First-principles data

- the gas-phase dissociative ionization e⁻ + Hf(NCO)4 → Hf(NCO)3⁺ + NCO + 2 e⁻: ωB97M-V//ωB97X-D3(BJ) (remark: not checked against measurements) thermodynamic threshold (T = 0 K) 12.71 eV
- elemental rhodium (Rh) [Fm-3m], unsupported (110) film with a thickness of 0.67 nm, made, 5 monolayers, 300 K, transport along [1-10]: r²SCAN (remark: not checked against measurements; magnetic here, unlike the bulk, perhaps spuriously; functionals differ widely on its moments) ballistic Landauer conductance per width 13.4 G₀/nm, ballistic Landauer conductance per cross-sectional area G/A 1.55 ×10¹⁵ S/m², conductance per unit cross section relative to bulk in the ballistic limit 0.668, ratio of electrical conductivity to that of the bulk for a common constant relaxation time 0.605, majority-spin ballistic conductance fraction G_maj/(G_maj + G_min) 56 %
- interstitial H near the interface of Si4O5N2 on Si(001), 0.1 Å into the Si from interface 1, bonded to 1 N at charge +1, bonded to 1 Si at charge -1: HSE06 (remark: one site in one model; one charge is only metastable; this method missed its lab check; includes rebonding) ε_vert(0→+1) − E_V(Si) 0.61 eV, E_rel (q: 0 → +1, after the vertical transition) 0.79 eV, ΔQ (+1/0) 6.1 amu^½ Å
- aluminium arsenide (AlAs) [F-43m], non-dissociated screw dislocation, Burgers vector 1/2⟨110⟩, line along ⟨110⟩, core structure: shuffle set, in the middle of a six-membered ring, dipole array with cores 20 Å apart: r²SCAN (remark: not checked against measurements) prelogarithmic energy factor 0.336 eV/Å, dislocation excess volume per unit length 0.5 Å³/Å